Calculated properties

Calculations on CsFePO4·6H2O (P1) with r2SCAN+U yield a magnetisation of 0.18 T. Calculations on KGd(CO3)F2 (Fddd) with r2SCAN yield a magnetisation of 0.77 T. With r2SCAN, we obtain for Sr6Pd2In (Immm) a magnetisation of 0.033 T and a spin polarisation at Fermi level of -42 %. With r2SCAN, we obtain for CuZnRhO4 (Imma) a magnetisation of 0.31 T and a spin polarisation at Fermi level of -100 %. With r2SCAN+U, we obtain for Li2SrVCl6 (R3) a magnetisation of 0.15 T. With r2SCAN, we obtain for Zr2Au3 (P4/nmm) a magnetisation of 0.030 T and a spin polarisation at Fermi level of 19 %. With r2SCAN, we obtain for Np2S3 (Pnma) a magnetisation of 0.81 T and a spin polarisation at Fermi level of 77 %. With r2SCAN+U, we obtain for Fe7O8 (P-1) a magnetisation of 0.29 T.